First-principles data

Task: estimate the DD-RSH-CAM result for Ag in an interstitial position (Ag_i) in HZO in P21 (alloy with an ordered atomic arrangement) (remark: the guest may have taken a host atom's site; this charge state isn't settled).
Answer: shortest Ag–O separation, defect charge -3 2.32 Å

Task: estimate the TASK result for interstitial H near the interface of monoclinic HfO2(001) on amorphous SiO2 (0.2 Å into the amorphous SiO2 from interface 2, bonded to 1 O at charge +2, bonded to 1 Hf + 1 Si at charge -1) (remark: one site in one model; shallow levels aren't counted).
Answer: lowest-energy charge state with the Fermi level at the valence-band maximum of monoclinic HfO2 1 e and q_stable (E_F at CBM of m-HfO2) -1 e

Task: estimate the r2SCAN result for ZrO2:Ca (Pca2₁, 6.25% cation-site substitution, 3.12% of O sites vacant for charge balance) ((001) film, +2% biaxial strain, Zr30Ca2O62 SQS cell, single domain, axis 1 = long axis, axis 3 ∥ P (fluorite reference)) (remark: not checked against measurements; the polar phase is strongly distorted; functionals disagree widely).
Answer: e33 piezoelectric coefficient -2.50 C/m2

Q: What does harmonic transition-state theory on r2SCAN+rVV10//rev-vdW-DF2 give for HfH(NH2)Cl(a) → HfHCl(a) + NH2(a), HfN(100), Hf/N termination (remark: the same calculation in rev-vdW-DF2 missed its lab check on barriers)?
A: The lg(k_fwd/s⁻¹) at 200 °C is -0.4, the lg(k_fwd/s⁻¹) at 300 °C is 1.9, the lg(k_fwd/s⁻¹) at 400 °C is 3.6 and the log10 k_b (s⁻¹ per site, unit coverages) at 300 °C is 9.1.

Q: What does PBEsol ΔSCF on HSE06 geometries give for a Si atom (bonded to 4 O at 1.60 to 1.62 Å; 4.4 Å into the amorphous SiO2 from the interface) in a stack of SiO2 on diamond(111) (remark: atoms' shifts narrowly missed their lab check; one small model of the interface; the frozen core made Si's shifts 12% too large in test molecules)?
A: The Si 2p chemical shift from the average binding energy in the bulk-like region of the amorphous SiO2 is -0.14 eV, the initial-state Si 2p core-level shift with respect to the average line position inside the a-SiO2 is -0.13 eV and the Si 2p final-state shift vs. the mean BE inside the a-SiO2 layer is -0.01 eV.

Task: estimate the DD-PBE0 + transition-state theory with r2SCAN prefactors result for O-vacancy defect in a-In-Al-Zn-O of metal composition In:Al:Zn = 3:1:2 (atomic) (site-averaged value) (remark: a learned potential made the glass; not checked against measurements; leaves out hops that are too fast for the theory, which lowers the mean).
Answer: log10 of the vacancy jump rate in Hz at 400 °C, lowest-barrier jump, charge state +2 8.0

Q: What does LAK on r2SCAN geometries give for an O atom (bonded to 2 In and 1 Ga at 1.83 to 2.33 Å) in In-Ga-O in the amorphous phase (In:Ga at. ratio 2:1) (non-defective cell, melt-quench realization 7) (remark: such values missed their lab check; a learned potential made the glass)?
A: The ¹⁷O QCC (C_Q) is -3.00 MHz.

Q: What does binary-encounter-Bethe (BEB) theory on G0W0 levels//ωB97X-D3(BJ) give for gaseous TaH2F (name: fluorodihydridotantalum) (remark: not checked against measurements)?
A: The total ionisation cross section σ_ion for 8 eV electrons is 0.00770 Å², the total ionisation cross section σ_ion for 10 eV electrons is 0.367 Å², the total ionisation cross section σ_ion for 12 eV electrons is 0.873 Å², the total ionisation cross section σ_ion for 15 eV electrons is 2.04 Å², the total ionisation cross section σ_ion for 20 eV electrons is 3.80 Å² and the total ionisation cross section σ_ion for 30 eV electrons is 5.92 Å².